Simulation summary

* bare (110) face of GaAs, surface Ga atom (bonded to 3 As, and to Cl of the adsorbate; 0.3 Å below the adsorbate-free surface's top heavy atom) beside reacted Si2Cl6 (split into Cl5Si2 (on As) and Cl (on Ga)), surface coverage 0.74 nm⁻²: r²SCAN ΔSCF on r²SCAN+rVV10 geometries (remark: its lab check passed, but had no case like this; its calibration, in a metal, may not carry over; other products may be lower) binding energy E_b of the gallium 2p3/2 level with respect to the vacuum level of the surface without adsorbates (calibrated to one measured line) 1121.98 eV
* bare β-Ga2O3(010), surface Ga atom (bonded to 3 O, and to O of the adsorbate; 0.2 Å below the adsorbate-free surface's top heavy atom) beside reacted MoO2Cl2 (split into ClMoO2 (on Ga and O) and Cl (on Ga)), coverage 0.73 per nm²: HSE06 ΔSCF on r²SCAN+rVV10 geometries (remark: its lab check passed, but had no case like this; the surface is metastable, as it has a lower form; its calibration, in a metal, may not carry over; other products may be lower) binding energy E_b of the gallium 2p3/2 level with respect to the vacuum level of the surface without adsorbates (calibrated to one measured line) 1123.05 eV
* amorphous Si3N4 slab with 4.3 F/nm² and 4.3 NH/nm² on its surface, Ga atom (bonded to 3 C, and to N of the surface) of intact adsorbed GaMe3, surface coverage 0.86 nm⁻²: HSE06 ΔSCF on r²SCAN+rVV10 geometries (remark: its lab check passed, but had no case like this; one small patch, and a learned potential made the glass; the surface is metastable, as it has a lower form; its calibration, in a metal, may not carry over) binding energy E_b of the gallium 2p3/2 level with respect to the vacuum level of the surface without adsorbates (calibrated to one measured line) 1120.95 eV
* hydroxylated monoclinic HfO2(-111), with 2.3 terminal OH and 2.3 bridging OH per nm², Ga atom (in C4H12GaN2; bonded to 2 N, and to 2 O of the surface) of the adsorbed product of the step O-H* + Ga(NMe2)3 → O-Ga(NMe2)2* + HNMe2, coverage 0.76 per nm²: PBEsol ΔSCF on r²SCAN+rVV10 geometries (remark: its lab check passed, but had no case like this; its calibration, in a metal, may not carry over; the product may have lower forms) binding energy E_b of the gallium 2p3/2 level with respect to the vacuum level of the surface without adsorbates (calibrated to one measured line) 1122.09 eV
* SiO2(101) (α-cristobalite, single SiOH: 4.9 nm⁻²), Ga atom (in C2H7GaN; bonded to N and C, and to 2 O of the surface) of the adsorbed product of the step O-GaEt2* + NH3 → O-GaEt(NH2)* + C2H6 (earlier: GaEt3 binds at O-H and loses Et as C2H6), surface coverage 0.61 nm⁻²: r²SCAN ΔSCF on r²SCAN+rVV10 geometries (remark: its lab check passed, but had no case like this; its calibration, in a metal, may not carry over; the product may have lower forms) binding energy E_b of the gallium 2p3/2 level with respect to the vacuum level of the surface without adsorbates (calibrated to one measured line) 1123.52 eV
* bare (10-10) face of GaN, surface Ga atom (bonded to 3 N, and to O of the adsorbate; 0.1 Å below the adsorbate-free surface's top heavy atom) beside intact adsorbed hexafluoroacetylacetone (enol), surface coverage 1.01 nm⁻²: PBEsol ΔSCF on r²SCAN+rVV10 geometries (remark: its lab check passed, but had no case like this; its calibration, in a metal, may not carry over; at best metastable, as a reacted form is lower) binding energy E_b of the gallium 2p3/2 level with respect to the vacuum level of the surface without adsorbates (calibrated to one measured line) 1121.90 eV
* amorphous InGaZnO4 surface at a coverage of 6.9 OH per nm², surface Ga atom (bonded to 3 O, and to N of the adsorbate; 1.0 Å below the adsorbate-free surface's top heavy atom) beside reacted Zr(NEtMe)4 (turned into C12H33N4Zr (with H from the slab, on Ga and O)), surface coverage 0.43 nm⁻²: PBEsol ΔSCF on r²SCAN+rVV10 geometries (remark: its lab check passed, but had no case like this; one small patch, and a learned potential made the glass; the surface is metastable, as it has a lower form; its calibration, in a metal, may not carry over; other products may be lower) binding energy E_b of the gallium 2p3/2 level with respect to the vacuum level of the surface without adsorbates (calibrated to one measured line) 1121.61 eV
* Si0.5Ge0.5(100)-p(2×2) (clean, asymmetric-dimer model), Ga atom (in C4H10Ga; bonded to 2 C, and to Ge of the surface) of reacted GaEt3 (split into C4H10Ga (on Ge) and C2H5 (on Si)), surface coverage 0.82 nm⁻²: HSE06 ΔSCF on r²SCAN+rVV10 geometries (remark: its lab check passed, but had no case like this; one random arrangement of the alloy; its calibration, in a metal, may not carry over; other products may be lower) binding energy E_b of the gallium 2p3/2 level with respect to the vacuum level of the surface without adsorbates (calibrated to one measured line) 1121.93 eV
* bare Ge(100), with buckled dimers (p(2×2)), Ga atom (bonded to 3 C, and to Ge of the surface) of intact adsorbed GaMe3, coverage 0.78 per nm²: r²SCAN ΔSCF on r²SCAN+rVV10 geometries (remark: its lab check passed, but had no case like this; its calibration, in a metal, may not carry over; at best metastable, as a reacted form is lower) binding energy E_b of the gallium 2p3/2 level with respect to the vacuum level of the surface without adsorbates (calibrated to one measured line) 1120.20 eV